{"formula": "Sr2SnTiO6", "sg": "P4/mmm, No. 123", "xc": "SevenNet-l3i5 (machine-learned potential)", "formation energy per atom [eV atom⁻¹]": -2.66}
{"formula": "ZnCdPbO3", "sg": "P4mm, No. 99", "xc": "r2SCAN+rVV10", "formation energy per atom [eV atom⁻¹]": -1.11}
{"formula": "LiAu2Sb2", "sg": "I4/mmm, No. 139", "xc": "PBEsol", "formation energy per atom [eV atom⁻¹]": -0.06}
{"formula": "AlB3As4", "sg": "P-6m2, No. 187", "xc": "LDA", "formation energy per atom [eV atom⁻¹]": 0.70}
{"formula": "Na6SbBi", "sg": "P-6m2", "xc": "PBEsol", "remark": "doubtful: it includes the strain energy of another functional's geometry", "formation energy per atom [eV atom⁻¹]": -0.40}
{"formula": "NiAg", "sg": "P4/mmm, No. 123", "xc": "RPBE", "remark": "doubtful: it includes the strain energy of another functional's geometry", "formation energy per atom [eV atom⁻¹]": 0.29}
{"formula": "PbRuO3", "sg": "Pm-3m, No. 221", "xc": "PBE", "formation energy per atom [eV atom⁻¹]": -0.90}
{"formula": "Ti3Nb2Ru5", "sg": "P2/m, No. 10", "xc": "PBEsol", "formation energy per atom [eV atom⁻¹]": -0.53}
{"formula": "Pb2TiSnO6", "sg": "Fm-3m, No. 225", "xc": "AM05", "formation energy per atom [eV atom⁻¹]": -1.83}
{"formula": "Mo2W3", "sg": "C2/m, No. 12", "xc": "MACE-MPA-0 (machine-learned potential)", "formation energy per atom [eV atom⁻¹]": 0.00}
{"formula": "MgCu2SiO4", "sg": "P-3m1, No. 164", "xc": "PBE", "formation energy per atom [eV atom⁻¹]": -1.30}
{"formula": "LiIrAl2", "sg": "Fm-3m, No. 225", "xc": "PBEsol", "formation energy per atom [eV atom⁻¹]": -0.72}
{"formula": "AuCuCd4Sn4", "sg": "C2", "xc": "rSCAN", "remark": "doubtful: it includes the strain energy of another functional's geometry", "formation energy per atom [eV atom⁻¹]": 0.07}
{"formula": "Sr2CoNi2F10", "sg": "C2/m, No. 12", "xc": "PBE+U", "formation energy per atom [eV atom⁻¹]": -3.06}
{"formula": "Ge2ScGaTe5", "sg": "P3m1, No. 156", "xc": "r2SCAN+rVV10", "remark": "doubtful: it includes the strain energy of another functional's geometry", "formation energy per atom [eV atom⁻¹]": -0.45}
{"formula": "KMgBiH6", "sg": "P3m1, No. 156", "xc": "PBEsol", "formation energy per atom [eV atom⁻¹]": 0.11}
{"formula": "Sn7Ge3Si2", "sg": "P3m1, No. 156", "xc": "PBE+SOC", "remark": "doubtful: it includes the strain energy of another functional's geometry", "formation energy per atom [eV atom⁻¹]": 0.10}
{"formula": "MoReS2Se2", "sg": "P3m1, No. 156", "xc": "LDA", "formation energy per atom [eV atom⁻¹]": -0.68}
{"formula": "Rb3ScV2O8", "sg": "P-3m1, No. 164", "xc": "PBE+U", "formation energy per atom [eV atom⁻¹]": -2.69}
{"formula": "MgAl", "sg": "Fd-3m, No. 227", "xc": "PET-OMAD-S (machine-learned potential)", "formation energy per atom [eV atom⁻¹]": 0.05}
{"formula": "YSc6InN8", "sg": "C2/m, No. 12", "xc": "PBE", "formation energy per atom [eV atom⁻¹]": -1.57}
{"formula": "SnSiO4", "sg": "P2_1, No. 4", "xc": "PBEsol", "formation energy per atom [eV atom⁻¹]": -2.10}
{"formula": "Ta2MnFe", "sg": "P4/mmm, No. 123", "xc": "PBEsol", "formation energy per atom [eV atom⁻¹]": -0.23}
{"formula": "CaBi2Pb", "sg": "P4/mmm, No. 123", "xc": "PBEsol", "formation energy per atom [eV atom⁻¹]": -0.43}